Formula, Symmetry, System, Functional, Strain normal to the (11-20) plane [%]
GaAlP2, P3m1, +2.4% biaxial strain in the (11-20) plane, DFT (PBE), -1.211